First-principles data

| Crystal | Space group | Case | Theory | Remark | Result |
|---|---|---|---|---|---|
| In3AlO6 | Cm | - | MACE-MPA-0+D3(BJ) (machine-learned potential) | - | mean atomic volume 13.0 Å³/atom |
| GaB4P5 | Cm, No. 8 | biaxially strained by +2.4% in the (001) plane, cell otherwise fixed | LAK | - | effective mass of electrons 0.32 m₀ |
| Mn2Fe5Co | Amm2, No. 38 | - | DFT (PBE) | - | DOS within ~0.2 eV of EF 1.115 states/eV per atom; spin polarisation near the Fermi level 36.53 %; highest spin magnetic moment among all atomic sites 2.182 μ_B |
| SnSi5 | P3m1, No. 156 | lattice parameters set to GeSi5 values | DFT (PBE) | - | Hill shear modulus 44.23 GPa; VRH-averaged elastic modulus E 116.2 GPa; single-crystal elastic constant C11 161.4 GPa; single-crystal elastic constant C12 82.26 GPa; single-crystal elastic constant C13 61.70 GPa; single-crystal elastic constant C33 197.8 GPa |
| Ge5Si | P3m1 | - | PET-MAD-S 1.6 (machine-learned potential) | without LO-TO splitting | highest Γ-point phonon frequency 389 cm^-1 |
| YSc5N6 | Pmmm | -1% biaxial strain in the (001) plane | r2SCAN meta-GGA | - | theoretical band gap 0.31 eV |
| InSc3O6 | R3, No. 146 | - | SevenNet-l3i5+D3(BJ) (machine-learned potential) | - | K0 173 GPa |
| TaNb3V2N6 | P3m1, No. 156 | (0001) biaxial strain, ε = +0.75% | DFT-LDA | - | DOS within ~0.4 eV of EF 0.193 states/eV per atom |